First-principles data

Task: estimate the LAK on r²SCAN geometries result for germanium (space group Fd-3m) substitutionally doped with vanadium to 6.8×10²⁰ atoms/cm³ (1.56 atomic percent) (periodic array of neutral dopants, at the undoped r2SCAN lattice, no spin-orbit coupling, conduction band edge taken at L) (remark: not checked against measurements).
Answer: mean energy of the minority-spin V d level in the conduction band above the valence band edge 1.98 eV, lower band edge of the minority-spin V d states inside the conduction band, above E_V 1.55 eV, top of the minority-spin V d-derived conduction-band states, measured from the valence band maximum 2.59 eV, occupied fraction of the V d-derived minority-spin level inside the conduction band 0.0 % and minority-spin V d conduction-band level weight on V 30 %